DFT results

Q: What does r2SCAN+rVV10 give for Tl2CeNdS4 (space group P2/m) (remark: 4f levels left out)?
A: The energy above hull is 0.0 meV/atom, the density is 6.11 g/cm³ and the net moment without the 4f moments of Nd is 0.00 μB per formula unit.